{"formula": "MoO2Br2/Mo3Si(110) (Si termination, CH3 precoverage 7.4 nm⁻²)", "case": "1.35 nm² surface supercell", "xc": "rev-vdW-DF2", "remark": "the surface itself rearranges; the layer rearranges into a higher form than its reference, and a lower one may exist; the layer has a lower arrangement that the search missed", "minimum adsorbate–surface Mo–Si distance [angstrom]": 2.46, "d_min(Mo_ads-Mo_surf) [angstrom]": 2.66, "minimum adsorbate–surface Br–Mo distance [angstrom]": 2.85, "minimum adsorbate–surface O–Si distance [angstrom]": 1.69, "minimum adsorbate–surface O–Mo distance [angstrom]": 2.15, "longest Mo–Br bond in the adsorbed species [angstrom]": 2.71}